DFT results

Calculations on conduction-band electrons in B2 strontia with HSE06 with spin–orbit coupling yield a Seebeck coefficient at 600 K and a carrier concentration of 1e+18 cm⁻³ of -594 uV/K, a Seebeck coefficient at 600 K and a carrier concentration of 1e+19 cm⁻³ of -396 uV/K, a Seebeck coefficient at 600 K and a carrier concentration of 1e+20 cm⁻³ of -206 uV/K and a Seebeck coefficient at 600 K and a carrier concentration of 1e+21 cm⁻³ of -65 uV/K. With HSE06 with spin–orbit coupling, we obtain for holes in In3BiS4 [Cc, no. 9] a highest power factor normalised by the relaxation time at 300 K of 5.9 ×10¹⁰ W/(m K² s), a highest power factor normalised by the relaxation time at 600 K of 9.6 ×10¹⁰ W/(m K² s) and a highest power factor normalised by the relaxation time at 900 K of 10 ×10¹⁰ W/(m K² s).